Calculated properties

GeSiS4 in I-4 by DFT-HSE06 => net magnetization 0.00 μ_B/atom
MnGa$_2$Se$_4$ in No. 82 by r²SCAN+rVV10 => net magnetization 0.00 μ_B/atom
NaGaSi2O6 in Pbca by BEEF-vdW => net magnetization 0.00 μ_B/atom
LaPtN in No. 139 by r²SCAN+rVV10 => net magnetization 0.00 μ_B/atom
TiPt$_5$Si in No. 139 by DFT-r2SCAN => net magnetization 0.00 μ_B/atom
K$_6$Li$_3$Al$_3$Sb$_2$As$_4$ in No. 72 by r²SCAN+rVV10 => net magnetization 0.00 μ_B/atom
PtGeSbS$_4$Cl$_3$ in No. 2 by r²SCAN+rVV10 => net magnetization 0.00 μ_B/atom
Ge2Si17 in Imma by DFT-HSE06 => net magnetization 0.00 μ_B/atom